crystal, space group, method, result
AcLaSSe3Tl2, Pm, DFT (r2SCAN), mh* (harmonic average over directions) 0.375 m_0; highest Γ-point phonon frequency of the simulation cell 205.4 cm⁻¹; ΔH_mix relative to AcLaTl2Se4 (P2/m) and AcLaTl2S4 (P2/m) 2.885 meV atom⁻¹
M-YTaO4, C2/c, DFT (r2SCAN), total (electronic + ionic) dielectric constant 18.7